* Pb5HgSTe5 (space group Cm, no. 8): PET-OMat-S (machine-learned potential) ΔEf -0.31 eV/atom